First-principles data

| crystal | case | theory | remark | transition-state energy referenced to the reactants at infinite separation [eV] | TS energy on the inhibited surface relative to that on the uninhibited surface, each at its best site [eV] |
|---|---|---|---|---|---|
| amorphous HfO2 with 6.7 OH per nm² | reaction HfCl4 → HfCl3* + Cl* at a full inhibitor layer of butyl(dimethylamino)dimethylsilane (bound by SiMe2(nBu)(NMe2) + H* → SiC6H15* + C2H7N; 2.5 per nm²), 1.19 nm² cell | optB88-vdW//r2SCAN+rVV10 | not checked against measurements; one patch of a glass that a learned potential made; the top may be a constrained point on the way into the layer; the top of the way in, as none of the reaction's own was located | 0.89 | 2.89 |